First-principles data

compound & symmetry & system & method & result \\
\hline
Cs2ZnTiSe4 & Fddd & - & r2SCAN+rVV10 & bulk elastic modulus 19 GPa \\
iron platinum silicide FePtSi & Pnma & neutral Fe vacancy, Fe-rich & r²SCAN & E_form 0.37 eV \\